With DFT-r2SCAN, we obtain for a complex of a Nb-for-Hf substitution and a C-for-O substitution in monoclinic HfO$_2$ (charge +3, at a 3-fold site of O, C1 symmetry, atom: the defect's C, with 2 O, 1 Nb and 2 Hf as neighbours) (remark: the structure may be metastable in r2SCAN) an on-site force constant along the stiffest axis (all other atoms fixed) of 33.1 eV/Å², a second-largest eigenvalue of the single-atom Hessian (all other atoms frozen) of 20.7 eV/Å² and a minimum principal value of the onsite force-constant tensor Φ$_{ii}$ (all other atoms clamped) of 9.54 eV/Å².
With DFT-r2SCAN, we obtain for a H interstitial in alpha-quartz O$_2$Si [P3$_2$21, #154] (charge +1, C1 symmetry, atom: the defect's H, with 1 O as neighbours) (remark: may depend on the cell's size and k-points) an on-site force constant along the stiffest axis (all other atoms fixed) of 35.3 eV/Å², a second-largest eigenvalue of the single-atom Hessian (all other atoms frozen) of 5.84 eV/Å², a minimum principal value of the onsite force-constant tensor Φ$_{ii}$ (all other atoms clamped) of 1.68 eV/Å² and a H − D isotopic difference in harmonic zero-point vibrational energy (ZPVE) of 88 meV.
Calculations on a complex of an O interstitial and an O interstitial in 4H-CSi [P6$_3$mc, #186] (4H polytype, charge 0, Cs symmetry, atom: the defect's O with the shorter distance to its nearest C, with 1 C and 1 Si as neighbours) with DFT-r2SCAN yield an on-site force constant along the stiffest axis (all other atoms fixed) of 42.1 eV/Å², a second-largest eigenvalue of the single-atom Hessian (all other atoms frozen) of 28.6 eV/Å² and a minimum principal value of the onsite force-constant tensor Φ$_{ii}$ (all other atoms clamped) of 12.2 eV/Å².
Calculations on a complex of a substitutional Ga impurity and a substitutional C impurity in Si (charge -1, C3v symmetry, atom: the defect's C, with 3 Si and 1 Ga as neighbours) with DFT-r2SCAN yield an on-site force constant along the stiffest axis (all other atoms fixed) of 15.7 eV/Å², a second-largest eigenvalue of the single-atom Hessian (all other atoms frozen) of 15.4 eV/Å² and a minimum principal value of the onsite force-constant tensor Φ$_{ii}$ (all other atoms clamped) of 11.2 eV/Å².
With DFT-r2SCAN, we obtain for a complex of a H interstitial and a Ca-for-Al substitution in alpha-Al$_2$O$_3$ [R$\bar{3}$c, #167] (charge 0, C1 symmetry, atom: the defect's H, with 1 O as neighbours) an on-site force constant along the stiffest axis (all other atoms fixed) of 40.8 eV/Å², a second-largest eigenvalue of the single-atom Hessian (all other atoms frozen) of 5.07 eV/Å², a minimum principal value of the onsite force-constant tensor Φ$_{ii}$ (all other atoms clamped) of 1.52 eV/Å² and a H − D isotopic difference in harmonic zero-point vibrational energy (ZPVE) of 90 meV.
Calculations on a complex of a H interstitial and a F interstitial in monoclinic O$_2$Zr (charge +1, C1 symmetry, atom: the defect's F, with 6 O and 3 Zr as neighbours) with DFT-r2SCAN yield an on-site force constant along the stiffest axis (all other atoms fixed) of 9.81 eV/Å², a second-largest eigenvalue of the single-atom Hessian (all other atoms frozen) of 8.95 eV/Å² and a minimum principal value of the onsite force-constant tensor Φ$_{ii}$ (all other atoms clamped) of 3.52 eV/Å².
Calculations on a complex of a N-for-O substitution and a F-for-O substitution in GaInO$_4$Zn [P2/m, #10] (Ga and Zn ordered in rows, charge 0, C1 symmetry, atom: the defect's F, with 1 Ga and 2 Zn as neighbours) with DFT-r2SCAN yield an on-site force constant along the stiffest axis (all other atoms fixed) of 12.1 eV/Å², a second-largest eigenvalue of the single-atom Hessian (all other atoms frozen) of 5.74 eV/Å² and a minimum principal value of the onsite force-constant tensor Φ$_{ii}$ (all other atoms clamped) of 4.40 eV/Å².
Calculations on a C-for-N substitution in beta-N$_4$Si$_3$ (charge +1, C3 symmetry, atom: the defect's C, with 1 N and 3 Si as neighbours) with DFT-r2SCAN yield an on-site force constant along the stiffest axis (all other atoms fixed) of 29.0 eV/Å², a second-largest eigenvalue of the single-atom Hessian (all other atoms frozen) of 29.0 eV/Å² and a minimum principal value of the onsite force-constant tensor Φ$_{ii}$ (all other atoms clamped) of 12.3 eV/Å².